Calculated properties

Within r2SCAN meta-GGA, Ca2 Mg1 Ni4 Sb3 in P-4m2 is found to have a density of states at the Fermi level with spin-orbit coupling of 0.51 per eV per atom.

Within r2SCAN meta-GGA, Ag4 Sb1 Sn3 Sr2 in P-4m2 is found to have a density of states at the Fermi level with spin-orbit coupling of 0.38 per eV per atom.

Pd3PtSi4 in Pm was studied in r2SCAN meta-GGA, where its density of states at the Fermi level with spin-orbit coupling equals 0.25 per eV per atom.

Ga3 Hf4 Zn1 in Pmm2 was studied in r2SCAN meta-GGA, where its density of states at the Fermi level with spin-orbit coupling equals 0.53 per eV per atom.

Ga2 Pt4 Sc1 Zr1 in P-6m2 was studied in r2SCAN meta-GGA, where its density of states at the Fermi level with spin-orbit coupling equals 0.50 per eV per atom.

Within r2SCAN meta-GGA, Pd4AuSe8 in F-43m is found to have a density of states at the Fermi level with spin-orbit coupling of 0.46 per eV per atom.

Within r2SCAN meta-GGA, K3 O4 Tl2 in C2/c is found to have a density of states at the Fermi level with spin-orbit coupling of 0.19 per eV per atom.

Ca2 Te3 Y1 in Immm was studied in r2SCAN+rVV10, where its density of states at the Fermi level with spin-orbit coupling equals 0.35 per eV per atom.

Within r2SCAN meta-GGA, Ir1 Rh2 Zn3 Zr3 in P-62m is found to have a density of states at the Fermi level with spin-orbit coupling of 0.68 per eV per atom and a SOC-corrected cohesive energy of 4.89 eV per atom.

Within r2SCAN meta-GGA, Au4 In4 La3 in Immm is found to have a density of states at the Fermi level with spin-orbit coupling of 0.61 per eV per atom.

Within r2SCAN meta-GGA, Cu3 S24 Ta14 in P1 is found to have a density of states at the Fermi level with spin-orbit coupling of 0.24 per eV per atom and a SOC-corrected cohesive energy of 5.73 eV per atom.

Within r2SCAN meta-GGA, MgAu2Al in P4/mmm is found to have a density of states at the Fermi level with spin-orbit coupling of 0.25 per eV per atom.

Within r2SCAN meta-GGA, Al1 Au2 Pd1 in P4/mmm is found to have a density of states at the Fermi level with spin-orbit coupling of 0.47 per eV per atom.

Pt2Te4Cl in R-3m was studied in r2SCAN+rVV10, where its density of states at the Fermi level with spin-orbit coupling equals 0.29 per eV per atom.

Nb4WMn5 in P4/mmm was studied in r2SCAN meta-GGA, where its density of states at the Fermi level with spin-orbit coupling equals 0.38 per eV per atom and its SOC-corrected cohesive energy equals 4.84 eV per atom.

Within r2SCAN meta-GGA, Ba3 Li1 O9 Re2 in P-3m1 is found to have a density of states at the Fermi level with spin-orbit coupling of 0.21 per eV per atom.